{"formula": "tetragonal Ti₂Pt₂AlSb", "sg": "I-42d", "xc": "DFT-r2SCAN", "root-mean-square displacement of Ti along one axis at 0 K [Å]": 0.040, "root-mean-square displacement of Pt along one axis at 0 K [Å]": 0.029, "root-mean-square displacement of Al along one axis at 0 K [Å]": 0.048, "root-mean-square displacement of Sb along one axis at 0 K [Å]": 0.032}
{"formula": "half-Heusler TaPtGa", "xc": "DFT-r2SCAN", "root-mean-square displacement of Ta along one axis at 0 K [Å]": 0.027, "root-mean-square displacement of Pt along one axis at 0 K [Å]": 0.027, "root-mean-square displacement of Ga along one axis at 0 K [Å]": 0.038}
{"formula": "Pd5B2", "sg": "C2/c", "xc": "DFT-r2SCAN", "root-mean-square displacement of Pd along one axis at 0 K [Å]": 0.036, "root-mean-square displacement of B along one axis at 0 K [Å]": 0.067}
{"formula": "Zn2SnGeAs4", "sg": "I-4", "xc": "DFT-r2SCAN", "root-mean-square displacement of Zn along one axis at 0 K [Å]": 0.048, "root-mean-square displacement of Sn along one axis at 0 K [Å]": 0.038, "root-mean-square displacement of Ge along one axis at 0 K [Å]": 0.041, "root-mean-square displacement of As along one axis at 0 K [Å]": 0.041}
{"formula": "scheelite-type scandium vanadate", "xc": "DFT-r2SCAN", "root-mean-square displacement of Sc along one axis at 0 K [Å]": 0.043, "root-mean-square displacement of V along one axis at 0 K [Å]": 0.038, "root-mean-square displacement of O along one axis at 0 K [Å]": 0.057}
{"formula": "Rb2CaCd2O4", "sg": "C2/m", "xc": "DFT-r2SCAN", "root-mean-square displacement of Rb along one axis at 0 K [Å]": 0.049, "root-mean-square displacement of Ca along one axis at 0 K [Å]": 0.049, "root-mean-square displacement of Cd along one axis at 0 K [Å]": 0.040, "root-mean-square displacement of O along one axis at 0 K [Å]": 0.062}
{"formula": "monoclinic IrPTe", "sg": "P2₁/c", "xc": "DFT-r2SCAN", "root-mean-square displacement of Ir along one axis at 0 K [Å]": 0.026, "root-mean-square displacement of P along one axis at 0 K [Å]": 0.041, "root-mean-square displacement of Te along one axis at 0 K [Å]": 0.030}
{"formula": "Y3ScO6", "sg": "R-3", "xc": "DFT-r2SCAN", "root-mean-square displacement of Y along one axis at 0 K [Å]": 0.034, "root-mean-square displacement of Sc along one axis at 0 K [Å]": 0.040, "root-mean-square displacement of O along one axis at 0 K [Å]": 0.055}
{"formula": "B2 iron monosilicide", "xc": "DFT-r2SCAN", "root-mean-square displacement of Fe along one axis at 0 K [Å]": 0.035, "root-mean-square displacement of Si along one axis at 0 K [Å]": 0.043}
{"formula": "MgZnTi2O6", "sg": "R3", "xc": "DFT-r2SCAN", "root-mean-square displacement of Mg along one axis at 0 K [Å]": 0.050, "root-mean-square displacement of Zn along one axis at 0 K [Å]": 0.043, "root-mean-square displacement of Ti along one axis at 0 K [Å]": 0.038, "root-mean-square displacement of O along one axis at 0 K [Å]": 0.053}
{"formula": "orthorhombic Sr₂AgF₆", "sg": "Cmce", "xc": "DFT-r2SCAN", "root-mean-square displacement of Ag along one axis at 0 K [Å]": 0.040, "root-mean-square displacement of Sr along one axis at 0 K [Å]": 0.040, "root-mean-square displacement of F along one axis at 0 K [Å]": 0.067}
{"formula": "monoclinic potassium cobalt formate", "sg": "C2/c", "xc": "r2SCAN+U", "root-mean-square displacement of K along one axis at 0 K [Å]": 0.063, "root-mean-square displacement of Co along one axis at 0 K [Å]": 0.046, "root-mean-square displacement of H along one axis at 0 K [Å]": 0.158, "root-mean-square displacement of C along one axis at 0 K [Å]": 0.067, "root-mean-square displacement of O along one axis at 0 K [Å]": 0.072}
{"formula": "hexagonal CsDyS₂", "sg": "P6₃/mmc", "xc": "r2SCAN+rVV10", "root-mean-square displacement of Cs along one axis at 0 K [Å]": 0.044, "root-mean-square displacement of Dy along one axis at 0 K [Å]": 0.034, "root-mean-square displacement of S along one axis at 0 K [Å]": 0.052}
{"formula": "monoclinic Ba₃B₂S₆", "sg": "C2/c", "xc": "r2SCAN+rVV10", "root-mean-square displacement of Ba along one axis at 0 K [Å]": 0.041, "root-mean-square displacement of B along one axis at 0 K [Å]": 0.062, "root-mean-square displacement of S along one axis at 0 K [Å]": 0.057}
{"formula": "orthorhombic Ca₃GeO", "sg": "Pnma", "xc": "DFT-r2SCAN", "root-mean-square displacement of Ca along one axis at 0 K [Å]": 0.054, "root-mean-square displacement of Ge along one axis at 0 K [Å]": 0.046, "root-mean-square displacement of O along one axis at 0 K [Å]": 0.057}
{"formula": "post-perovskite calcium stannate", "xc": "DFT-r2SCAN", "root-mean-square displacement of Ca along one axis at 0 K [Å]": 0.047, "root-mean-square displacement of Sn along one axis at 0 K [Å]": 0.030, "root-mean-square displacement of O along one axis at 0 K [Å]": 0.053}
{"formula": "cubic La₃Au₃Sb₄", "sg": "I-43d", "xc": "r2SCAN+rVV10", "root-mean-square displacement of La along one axis at 0 K [Å]": 0.036, "root-mean-square displacement of Au along one axis at 0 K [Å]": 0.036, "root-mean-square displacement of Sb along one axis at 0 K [Å]": 0.037}
{"formula": "cubic barium chloride", "sg": "Fm-3m", "xc": "r2SCAN+rVV10", "root-mean-square displacement of Ba along one axis at 0 K [Å]": 0.042, "root-mean-square displacement of Cl along one axis at 0 K [Å]": 0.061}
{"formula": "hexagonal hafnium", "sg": "P6₃/mmc", "xc": "DFT-r2SCAN", "root-mean-square displacement of Hf along one axis at 0 K [Å]": 0.033}
{"formula": "stannite Cu₂CdSiTe₄", "xc": "r2SCAN+rVV10", "root-mean-square displacement of Cu along one axis at 0 K [Å]": 0.053, "root-mean-square displacement of Cd along one axis at 0 K [Å]": 0.047, "root-mean-square displacement of Si along one axis at 0 K [Å]": 0.050, "root-mean-square displacement of Te along one axis at 0 K [Å]": 0.040}
{"formula": "monoclinic Pt₅Se₄", "sg": "P2₁/c", "xc": "DFT-r2SCAN", "root-mean-square displacement of Pt along one axis at 0 K [Å]": 0.029, "root-mean-square displacement of Se along one axis at 0 K [Å]": 0.036}
{"formula": "Zn2Mn3O8", "sg": "P63mc", "xc": "r2SCAN+U", "root-mean-square displacement of Zn along one axis at 0 K [Å]": 0.040, "root-mean-square displacement of Mn along one axis at 0 K [Å]": 0.035, "root-mean-square displacement of O along one axis at 0 K [Å]": 0.051}
{"formula": "Zr3Pd3Sb4", "sg": "I-43d", "xc": "DFT-r2SCAN", "root-mean-square displacement of Zr along one axis at 0 K [Å]": 0.040, "root-mean-square displacement of Pd along one axis at 0 K [Å]": 0.037, "root-mean-square displacement of Sb along one axis at 0 K [Å]": 0.036}
{"formula": "orthorhombic Mn₅Co", "sg": "Cmmm", "xc": "DFT-r2SCAN", "root-mean-square displacement of Mn along one axis at 0 K [Å]": 0.045, "root-mean-square displacement of Co along one axis at 0 K [Å]": 0.042}
{"formula": "rhombohedral CoMn₃O₈", "sg": "R-3m", "xc": "r2SCAN+U+rVV10", "root-mean-square displacement of Co along one axis at 0 K [Å]": 0.035, "root-mean-square displacement of Mn along one axis at 0 K [Å]": 0.036, "root-mean-square displacement of O along one axis at 0 K [Å]": 0.051}
{"formula": "tetragonal Pt₅ZnAs", "sg": "P4/mmm", "xc": "DFT-r2SCAN", "root-mean-square displacement of Pt along one axis at 0 K [Å]": 0.032, "root-mean-square displacement of Zn along one axis at 0 K [Å]": 0.046, "root-mean-square displacement of As along one axis at 0 K [Å]": 0.038}
{"formula": "bridgmanite (MgSiO3)", "sg": "Pnma", "xc": "DFT-r2SCAN", "root-mean-square displacement of Mg along one axis at 0 K [Å]": 0.050, "root-mean-square displacement of Si along one axis at 0 K [Å]": 0.038, "root-mean-square displacement of O along one axis at 0 K [Å]": 0.048}
{"formula": "rhombohedral manganese carbodiimide", "sg": "R-3m", "xc": "DFT-r2SCAN", "root-mean-square displacement of Mn along one axis at 0 K [Å]": 0.045, "root-mean-square displacement of C along one axis at 0 K [Å]": 0.057, "root-mean-square displacement of N along one axis at 0 K [Å]": 0.062}
{"formula": "trigonal SrHfTeO₆", "sg": "P-31c", "xc": "DFT-r2SCAN", "root-mean-square displacement of Sr along one axis at 0 K [Å]": 0.042, "root-mean-square displacement of Hf along one axis at 0 K [Å]": 0.031, "root-mean-square displacement of Te along one axis at 0 K [Å]": 0.030, "root-mean-square displacement of O along one axis at 0 K [Å]": 0.056}
{"formula": "orthorhombic Sr₂MgBi₂", "sg": "Cmc2₁", "xc": "r2SCAN+rVV10", "root-mean-square displacement of Sr along one axis at 0 K [Å]": 0.048, "root-mean-square displacement of Mg along one axis at 0 K [Å]": 0.063, "root-mean-square displacement of Bi along one axis at 0 K [Å]": 0.038}
{"formula": "monoclinic Nd₃Si₂S₈I", "sg": "C2/c", "xc": "DFT-r2SCAN", "root-mean-square displacement of Nd along one axis at 0 K [Å]": 0.038, "root-mean-square displacement of Si along one axis at 0 K [Å]": 0.047, "root-mean-square displacement of S along one axis at 0 K [Å]": 0.053, "root-mean-square displacement of I along one axis at 0 K [Å]": 0.047}
{"formula": "CaRuO3", "sg": "Pnma", "xc": "DFT-r2SCAN", "root-mean-square displacement of Ca along one axis at 0 K [Å]": 0.048, "root-mean-square displacement of Ru along one axis at 0 K [Å]": 0.029, "root-mean-square displacement of O along one axis at 0 K [Å]": 0.056}